Computed values

## Cu₆SiGe (space group P2₁/m), 2/2 SL
GGA-PBEsol results
volume: 12.0 Å^3/atom